We ran rVV10 on platinum telluride (PtTe) (No. 166) and found that its formation energy is -0.29 eV per atom.
When CePt intermetallic (No. 63) is calculated with vdW-DF-cx, the formation energy is -0.99 eV per atom. As measured, it has a formation enthalpy of -207.6 kJ/mol (298 K, high temperature calorimetry).
We ran PET-OMATPES (a learned potential that was trained on r2SCAN), at its own relaxed structure and not DFT's on HfAg intermetallic (No. 129) and found that its formation energy is -0.11 eV per atom.
When ScSI (Pmmn) is calculated with r²SCAN, the formation energy is -1.88 eV per atom.